First-principles data

When the reaction O-H* + TiCl4 → O-TiCl3* + HCl (first ligand exchange) on monoclinic HfO₂(-111) bearing 2.3 terminal OH, 2.3 bridging OH and 2.3 H₂O per nm² (hydroxylated) (slab area 1.31 nm² per cell) is calculated with RPBE//r2SCAN+rVV10 (remark: not checked against measurements; other bonds change too), the reaction energy (from the separated reactants to the separated products) is 0.13 eV, the reaction energy (from the separated reactants to the adsorbed products, before desorption) is 0.26 eV and the desorption energy of the gaseous product is -0.13 eV.

We ran transition-state theory on RPBE//r2SCAN+rVV10 on the etch step (*O)3SiF + HF(g) + NH3(g) → (*O)2SiF2 + *OH + NH3(g) (HF breaking the Si-O back bond, with NH3 as the proton's relay) on hydroxylated (101) surface of α-cristobalite SiO₂ with 4.9 single silanol groups nm⁻² (1.63 nm^2 surface supercell) (remark: r2SCAN+rVV10 missed its lab check on barriers) and found that its log10 of the rate constant of crossing the barrier in s⁻¹ (from the adsorbed state, 25 °C) is -11.3, its log10 of the rate constant of crossing the barrier in s⁻¹ (from the adsorbed state, 250 °C) is -1.0 and its log10 of the rate constant of crossing the barrier in s⁻¹ (from the adsorbed state, 600 °C) is 4.5.

We ran r²SCAN on Mo on Si's site at the threading edge (a-type) dislocation in SiC (space group P63mc) (4H polytype, Burgers vector 1/3⟨11-20⟩, line along [0001], glide plane (1-100), lowest core structure found, one defect per 10.1 Å of line) (remark: this method missed its lab check in Si; may not be converged with the cell's size; a better reconstructed core would probably bind less) and found that its binding energy to the dislocation (positive if they attract, charge 0) is 3.73 eV.